Calculated properties

Crystal & Symmetry & System & Method & Electronic DOS in a window of about ±0.4 eV centered on the Fermi energy [states/eV per atom] \\
\hline
Ru$_{4}$CoIr$_{7}$ & C2 & uniaxially strained by -3.6% along [010], zero transverse strain & r2SCAN+rVV10+SOC & 0.906 \\